{"compound": "Y2ScAu", "space_group": "Imm2", "method": "r2SCAN", "Y 4d partial density of states at the Fermi level per eV per Y atom": 0.85, "Sc 3d partial density of states at the Fermi level per eV per Sc atom": 0.94, "Au 5d partial density of states at the Fermi level per eV per Au atom": 0.086}
{"compound": "NaCrPuO6", "space_group": "P21/c", "method": "r2SCAN", "minimum Cr–O interatomic distance [Å]": 1.64, "minimum Pu–O interatomic distance [Å]": 1.79, "minimum Na–O interatomic distance [Å]": 2.40}
{"compound": "Rb2CePmSe4", "space_group": "P2/m", "method": "r²SCAN+rVV10", "enthalpy of formation [eV atom⁻¹]": -2.0}
{"compound": "Gd2AsBr2", "space_group": "P-3m1", "method": "r²SCAN+rVV10", "mean atomic volume [Å3/atom]": 29}